Simulation summary

compound; symmetry; functional; volume [Å^3/atom]
RhCu7; Fm-3m; HSE06; 12.2
SnPbZn₂SeTe₃; Pm; SevenNet-l3i5 (machine-learned potential); 31.8